## amorphous In-Zn oxide (In:Zn = 2:1), O atom (bonded to 1 In and 3 Zn; 3.10 Å from the defect) at an O vacancy holding one H (charge -1; as H on metal; the missing O was bonded to 2 In and 2 Zn; nearest metals Zn at 1.8 Å, In at 1.8 Å, Zn at 2.3 Å, In at 2.3 Å and Zn at 3.3 Å)
HSE06 on r2SCAN geometries results
remark: such values missed their lab check; a learned potential made the glass; the structure isn't a minimum in HSE06; it may ionize in a larger cell; metals trap two of the electrons, and in HSE06 such forms are almost never as stable as charge +1; the sign means little, as η is near 1
nuclear quadrupole coupling constant C_Q of ¹⁷O: -2.35 MHz

## amorphous-phase In2O3, reaction In-O + HCl → In-Cl + H-O of one molecule with one In-O bond, at one 2.33 Å bond picked for a low transition state, with the attacked In bonded to 6 O, and the leaving O to 4 In at angles of 105°, 120° and 134° to the bond, in the product
r2SCAN+rVV10 results
remark: a learned potential made the glass; other bonds change too; the molecule falls apart with no barrier
In–O distance for the scissile bond (attacked to departing atom): 3.83 Å
In(attacked)–Cl(molecule) distance: 2.70 Å
interatomic distance between the reacting molecule's Cl and the migrating H: 2.06 Å
distance of the transferred hydrogen atom from the leaving oxygen atom: 0.98 Å

## wurtzite ZnO (space group P63mc), interstitial Na, charge +1, no free-carrier scattering, 1e20 defects/cm³
HSE06 (partly with r2SCAN force constants) + T-matrix and Boltzmann transport results
remark: the same calculation in r2SCAN missed its lab check on dopants that give free carriers; the defect's scattering is probably a little low
average inverse phonon lifetime due to defects at 1.5 THz: 2.0 ns⁻¹
average inverse phonon lifetime due to defects at 2 THz: 7.3 ns⁻¹
average inverse phonon lifetime due to defects at 3 THz: 59 ns⁻¹
average inverse phonon lifetime due to defects at 4 THz: 82 ns⁻¹

## bare Cu(100) surface, Ge atom (in GeH3; bonded to 3 H, and to 4 Cu of the surface) of reacted GeH4 (split into GeH3 (on Cu) and H (on Cu)), surface coverage 0.99 nm⁻²
RPBE ΔSCF on r2SCAN+rVV10 geometries results
remark: not checked against measurements; a 3p hole stands in for the 3d one; other products may be lower
XPS chemical shift of Ge 3d5/2 vs. Ge bonded to 4 H in GeH4(g) (adsorbate-free surface work function added): -2.79 eV